r2SCAN meta-GGA predicts that AgAsLiMnTe4 (I-4) has a cell volume per atom of 31 Å³ per atom. PET-OMat-S (machine-learned potential) predicts that a Ge dopant on a C site (Ge_C) (site 2 of 3) in C5NbSi4 (I-4m2) (substitution level 1/25) has a substitution energy of 3.6 eV. HSE06 hybrid DFT predicts that SSbU (P4/nmm) has a theoretical energy gap of 0.0 eV. r2SCAN+D3(BJ)+SOC gives Nb substituting for Mo (site 3 of 3) in WMo6 (I4/mmm) (8.33% Nb) a near-Fermi-level density of states (DOS, window half-width ≈ 0.4 eV) of 0.538 states/eV per atom.